First-principles data

Crystal & Space group & System & Method & Remark & Result \\
\hline
GaInO₄Zn & P2/m, no. 10 & Mg-Si pair (Mg_{Zn}–Si_{Ga}), Ga and Zn ordered in rows, charge +1, C1 symmetry, local vibrational mode: the highest of 4, mainly a stretch of O-Si & r²SCAN & its lab check passed, but had no case like this & harmonic wavenumber 911 cm-1; harmonic wavenumber (³⁰Si in place of ²⁸Si at the defect's Si) 899 cm-1; harmonic wavenumber (¹⁸O in place of ¹⁶O at an O 1.63 Å from the defect's Si) 886 cm-1 \\
Sb-substituted SiGe (F-43m, 3.12% Sb occupancy on the Si site, 7.3×10²⁰ cm⁻³) & - & ordered alloy, periodic array of neutral dopants, at the undoped r2SCAN lattice, no spin-orbit coupling & TASK on r²SCAN geometries & not checked against measurements & Fermi level above the conduction band edge 0.230 eV \\
reaction of adsorbed MoI₄ with adsorbed Si to form adsorbed MoI₃ and adsorbed SiI on the Si-terminated (112) surface of MoSi₂ in the tetragonal structure & - & - & harmonic transition-state theory on optB88-vdW//rev-vdW-DF2 & the same calculation in rev-vdW-DF2 missed its lab check on barriers; a lower path, on which other bonds change too, may exist & log10 of the forward rate constant in s⁻¹ (200 °C, per site at unit coverages) 2.7; log10 of the forward rate constant in s⁻¹ (300 °C, per site at unit coverages) 4.4; log10 of the forward rate constant in s⁻¹ (400 °C, per site at unit coverages) 5.6 \\
clean AlN(10-10) & - & F atom (bonded to W; F-W 1.87 Å) of intact adsorbed WF6, coverage 1.08 per nm² & r²SCAN ΔSCF on r²SCAN+rVV10 geometries & not checked against measurements; partly dissociated, with a bond stretched by over 18%; at best metastable, as a reacted form is lower & initial-state part of the F 1s shift (relative to F bonded to W in gaseous WF6) -1.65 eV \\
hexagonal GeO₂ & - & interstitial Al (Alᵢ) & G0W0 from r²SCAN + r²SCAN relaxation energies & a lower state may be missing; an unsure finite-size correction; the host's gap may be too narrow; the carriers probably lie mostly on the host's atoms; not converged with the cell's size; not checked against measurements & transition level above valence band (+3/+1) 3.41 eV \\
F at the Σ9 (221)[1-10] symmetric tilt grain boundary in fcc Cu & - & substituting for Cu, 1.3 solute atoms per nm² & LAK + Landauer transport & the same calculation in r2SCAN missed its lab check on pure metals' clean boundaries & specific resistance added to the clean boundary's 0.138 fΩ m²; specific resistance 0.391 fΩ m²; mean electron reflection probability 30.8 %; Landauer conductance per area 0.7874 ×10¹⁵ S/m² \\
reaction of OH⁻ with the SiGe oxide model cluster Ge(OH)₃-OSiH₃ in water that breaks the Ge–O bond & - & 3 further explicit waters, etchant at 1 mol/L, associative path & r²SCAN-D4/SMD//B3LYP-D4 & this method missed its lab check; the change with temperature is unreliable & log10 of the Eyring rate per bond in s⁻¹ (80 °C, 1 mol/L of etchant) 8.9 \\
polar orthorhombic (Pca21) Hf0.5Zr0.5O2 with La on 6.25% of the cation sites, Ge on 3.12% of the cation sites and compensating vacancies on 1.56% of the O sites & - & stress-free, one quasi-random Zr15Hf14La2GeO63 cell & r²SCAN & not checked against measurements & lattice constant a 5.303 Å; lattice constant b 5.098 Å; lattice constant c 5.128 Å \\
Ge–Si bond cleavage in GeH₂(SiH₃)-SiH₃ (SiGe cluster model) by two HF molecules in aqueous solution & - & 3 further explicit waters, etchant at 1 mol/L, its parts already together, direct path with no adduct & ωB97M-V/C-PCM//B3LYP-D4 & this method missed its lab check & Gibbs energy of the reactant complex relative to the separated reactants (25 °C) 42.2 kJ/mol; Gibbs energy of the transition state relative to the separated reactants (Ge-F forms, Ge-Si breaks and 4 H transfers, 25 °C) 196.6 kJ/mol; Gibbs energy of the product complex relative to the separated reactants (25 °C) 30.7 kJ/mol \\
diamond cubic Si & Fd-3m & As on Si's site next to Pt on Si's site, charge -1, spin 1, about C3v symmetry, nucleus: Pt with 3 Si at 2.31 Å and 1 As at 2.42 Å, part of the defect and with the most spin & r²SCAN on HSE06 geometries & transition-metal guests' couplings missed their lab check; the ground state is unsure; sensitive to the k-mesh; much of the isotropic part may be the PAW potential's error; the orbital term is left out, and may be large; in a test radical the isotropic part was over 25% off the all-electron value & isotropic ¹⁹⁵Pt hyperfine coupling a -376 MHz \\
bare NiAl(110) & - & surface Ni atom (bonded to 6 Al and 4 Ni, and to Si of the adsorbate; 0.2 Å below the adsorbate-free surface's top heavy atom) beside intact adsorbed SiF4, coverage 1.08 per nm² & r²SCAN+rVV10 & partly dissociated, with a bond stretched by over 18% & shortest bond length Ni-Al 2.38 Å; longest bond length Ni-Al 2.53 Å; shortest bond length Ni-Ni 2.73 Å; longest bond length Ni-Ni 2.92 Å; bond length Ni-Si (to the adsorbate) 2.20 Å \\
monoclinic O₂Zr & - & Co atom occupying a Zr lattice site (Co_{Zr}), net spin 5 μB at charge +2 and 4 μB at charge +1 & DD-r²SCAN & the same atoms are lower as another defect; the spin is unsure; from an extrapolated curve; such values missed their lab check & relaxation energy (charge +2, from the geometry of charge +1) 1.14 eV; Huang Rhys factor (charge +2, from the geometry of charge +1) 28 \\
clean Co(0001) surface & - & inhibitor layer of butanal (bound by butanal → C4H7O* + ½ H2), 1.47 nm² cell & r²SCAN+rVV10 & this method missed its lab check on layers' densities and losses & saturation coverage (until sites run out or further molecules gain over 0.6 eV less than the first) 6.1 molecules per nm² \\
o-HfO₂ & Pca2₁, no. 29 & N atom occupying an O lattice site (N_{O}), in its lowest form at each charge & HSE06 & not checked against measurements & relaxation volume (charge 0) 1.9 Å³ \\
bare β-Si3N4(0001) & - & Hf atom (bonded to 4 N, and to 3 N of the surface) of intact adsorbed Hf(NMe2)4, coverage 0.67 per nm² & HSE06 ΔSCF on r²SCAN+rVV10 geometries & not checked against measurements; the surface is metastable, as it has a lower form; partly dissociated, with a bond stretched by over 18%; less sure, as electrons probably drifted into a level that the hole pulls down; less sure for a transition metal in a compound & core-level Hf 4f7/2 binding-energy shift (relative to Hf bonded to 4 N in gaseous Hf(NMe2)4) 1.94 eV \\
the reaction RhCl2* → RhCl* + Cl* on Rh(111) & - & - & r²SCAN+rVV10//rev-vdW-DF2 & the same calculation in rev-vdW-DF2 missed its lab check; the slab's lower magnetic state isn't used & activation barrier from the adsorbed reactant 0.32 eV \\
polar orthorhombic (Pca21) Hf₀.₅Zr₀.₅O₂ with Al on 6.25% of the cation sites and compensating vacancies on 1.56% of the O sites & - & (001) film at -2% biaxial strain, one quasi-random Hf15Zr15Al2O63 cell, single domain, axis 1 the long one and 3 along the polarization as counted from fluorite & r²SCAN+rVV10 & not checked against measurements & piezoelectric constant d33,f of a clamped film (along its normal) -1.54 pm/V \\
gas-phase abstraction Rh(EtCp)(chd) + H → Rh(cyclo[C(CH2CH2)CHCHCHCH])(chd) + H2 & - & chd: 1,3-cyclohexadiene & ωB97M-V//ωB97X-D3(BJ) & this method missed its lab check on transition metals' reaction enthalpies & reaction enthalpy at 298 K -9.3 kJ/mol; Gibbs energy of reaction at 100 °C and 1 bar -18.4 kJ/mol; Gibbs energy of reaction at 200 °C and 1 bar -21.2 kJ/mol; Gibbs energy of reaction at 300 °C and 1 bar -24.2 kJ/mol; Gibbs energy of reaction at 400 °C and 1 bar -27.4 kJ/mol \\
carbon at the symmetric [-111] tilt boundary Σ7 (321) of bcc tungsten & - & interstitial, 5.32 solute atoms per nm² & PBEsol + Landauer transport & the same calculation in r2SCAN missed its lab check on pure metals' clean boundaries; the solute changed the boundary's structure; may not be converged & specific resistance added to the clean boundary's 0.44 fΩ m²; specific resistance 1.55 fΩ m²; mean electron reflection probability 58.5 %; Landauer conductance per area 0.3788 ×10¹⁵ S/m² \\
(110) silicon with a SiO₂ overlayer & - & Si dangling bond (backed by three Si, a centre of the Pb family) near the interface, 0.9 Å into the Si from interface 1, total charge 0, reaction: Si• + HF → Si-F + H & HSE06 + transition-state theory with a kT/h prefactor & one path at one site in one model; the released atom ends up bonded, not free; not checked against measurements & log10 of the zero-point-corrected forward rate per second (at 125 °C) 2.5; log10 of the zero-point-corrected forward rate per second (at 400 °C) 7.0; log10 of the zero-point-corrected reverse rate per second (at 125 °C) -1.0; log10 of the zero-point-corrected reverse rate per second (at 400 °C) 4.9 \\
gaseous Si(GeH3)(OMe)3 & - & name: (germyl)trimethoxysilane & ωB97M-V//ωB97X-D3(BJ) & the ion is at best metastable & share of the extra electron's orbital in the relaxed anion that lies outside the free atoms' occupied shells 9 %; root-mean-square radius of the extra electron's orbital in the relaxed anion 2.5 Å \\
Si-Si bond cleavage in Si(SiH₃)(OH)₂-SiH₃ (a cluster model of silicon) by H₂F₃⁻ in aqueous solution & - & 3 further explicit waters, etchant at 1 mol/L, associative path & ωB97M-V/SMD//B3LYP-D4 & this method missed its lab check & Gibbs energy of the reactant complex relative to the separated reactants (25 °C) 12.5 kJ/mol; Gibbs energy of the first transition state relative to the separated reactants (Si-F forms and 3 H transfers, 25 °C) 42.9 kJ/mol; Gibbs energy of the intermediate relative to the separated reactants (adduct, 25 °C) 30.2 kJ/mol; Gibbs energy of the second transition state relative to the separated reactants (Si-Si breaks and 4 H transfers, 25 °C) 48.4 kJ/mol; Gibbs energy of the product complex relative to the separated reactants (25 °C) -121.4 kJ/mol \\
Al–N(CH₃)₂ bond cleavage in Al(N(CH₃)₂)(Cp)* to give Al(Cp)* and N(CH₃)₂* on the Al/Ir-terminated (110) surface of IrAl & - & - & r²SCAN+rVV10//rev-vdW-DF2 & the same calculation in rev-vdW-DF2 missed its lab check; the barrier may be far too high, as the path may not begin at the reactant's lowest pose & activation barrier from the adsorbed reactant 1.40 eV \\
p(2×1)-O/Mo(110) (0.5 ML, threefold hollow) & - & C atom (bonded to O and Mo, and to 3 Mo of the surface) of intact adsorbed Mo(CO)6, coverage 0.89 per nm² & RPBE ΔSCF on r²SCAN+rVV10 geometries & not checked against measurements; at best metastable, as a reacted form is lower & core-level C 1s binding-energy shift (relative to C bonded to O and Mo in gaseous hexacarbonylmolybdenum, after adding the adsorbate-free surface's work function) -3.64 eV \\